DFT results

monoclinic Ba2Sr4N3H3 (Cm, monoclinic)
functional: r2SCAN+rVV10
D_calc: 4.48 g/cm3
decomposition energy (negative if stable): 12 meV per atom
cohesive energy: 3.57 eV per atom

tetragonal YCuSb2 (P4/nmm, tetragonal)
functional: r2SCAN+rVV10
D_calc: 7.28 g/cm3
decomposition energy (negative if stable): -2 meV per atom
cohesive energy: 4.22 eV per atom
Fermi-level density of states: 0.31 per eV per atom

rhombohedral ScTiCuBe3 (R3m, rhombohedral)
functional: r2SCAN
D_calc: 4.08 g/cm3
decomposition energy (negative if stable): 113 meV per atom
cohesive energy: 4.14 eV per atom
Fermi-level density of states: 0.74 per eV per atom

half-Heusler TiCoAs
functional: r2SCAN
D_calc: 7.00 g/cm3
decomposition energy (negative if stable): -153 meV per atom
cohesive energy: 4.95 eV per atom

CsNaS (P4/nmm)
functional: r2SCAN+rVV10
D_calc: 3.53 g/cm3
decomposition energy (negative if stable): -48 meV per atom
cohesive energy: 2.99 eV per atom

rhombohedral InSbF6 (R-3, rhombohedral)
functional: r2SCAN
D_calc: 4.42 g/cm3
decomposition energy (negative if stable): 93 meV per atom
cohesive energy: 3.83 eV per atom

CuC2N3 (Cmcm)
functional: optB86b-vdW
D_calc: 2.68 g/cm3
decomposition energy (negative if stable): 346 meV per atom

1T-Nb2CS2 (P-3m1)
functional: r2SCAN+rVV10
D_calc: 5.41 g/cm3
decomposition energy (negative if stable): 38 meV per atom
cohesive energy: 6.51 eV per atom
Fermi-level density of states: 0.30 per eV per atom